First-principles data

r2SCAN+rVV10 predicts that AlSi2Bi (C2/m) has an average volume per atom of 23.1 Å³/atom. revTPSS predicts that orthorhombic CoFe$_{2}$WP$_{2}$ (Pmn2$_{1}$, no. 31) has a mass per unit volume of 10.33 g/cm^3 and a N(E$_{F}$) of 0.59 per eV per atom. r²SCAN predicts that Tb2FeCoSi2 (Pmn21) has a mass per unit volume of 7.79 g/cm^3, an E$_{hull}$ (compound itself excluded from the hull) of 90 meV/atom and a N(E$_{F}$) of 0.57 per eV per atom. r2SCAN+U predicts that monoclinic Hf$_{2}$InFeO$_{6}$ (P2$_{1}$/c, no. 14) has a calculated VBM–CBM gap of 1.40 eV. PBEsol+DMFT at 600 K with a fixed double counting gives monoclinic Pd$_{5}$B (P2$_{1}$/c, no. 14) a magnetic-ion PDOS normalized to the total DOS at the poorer DMFT gap edge (0 when the gap is absent or determined by a wide band) of 0.00 %. HSE predicts that hexagonal WO$_{2}$ (tungsten(IV) oxide) (P6$_{3}$/mmc, no. 194) has a calculated minimum direct energy gap of 2.35 eV and a calculated energy gap including spin-orbit interaction of 1.66 eV. r²SCAN predicts that cubic SnRhCoSc (F$\bar{4}$3m, no. 216) has an E$_{form}$ of -0.67 eV per atom. GGA-PBEsol predicts that ZrFe2Si2 (I4/mmm) has an E$_{form}$ of -0.73 eV per atom. r²SCAN gives the (02-21) surface of Cr2(CN2)3 (R-3c) a surface energy per unit area of 0.95 J/m2. r²SCAN predicts that tetragonal Cr$_{2}$TiZrGe$_{2}$(001) (P4/nmm, no. 129) has a work function φ of 3.47 eV. r2SCAN+rVV10 predicts that monoclinic CdSrCs$_{2}$I$_{6}$ (P2$_{1}$/c, no. 14) has a net magnetization of 0.00 μB per atom. r²SCAN predicts that tetragonal Mo$_{3}$B$_{2}$ (P4/mbm, no. 127) has a K$_{0}$ of 315 GPa. r2SCAN+rVV10 gives triclinic GaCu$_{5}$O$_{3}$S (P$\bar{1}$, no. 2) an average volume per atom of 12.6 Å³/atom. r2SCAN+rVV10 predicts that tetragonal SnZnS (I4$_{1}$md, no. 109) has a net magnetization of 0.00 μB per atom. r2SCAN+rVV10 predicts that K3TiTe3 (Cmce) has an average volume per atom of 38.2 Å³/atom. r²SCAN gives Nb5VS8 (Pmna) an average volume per atom of 17.6 Å³/atom.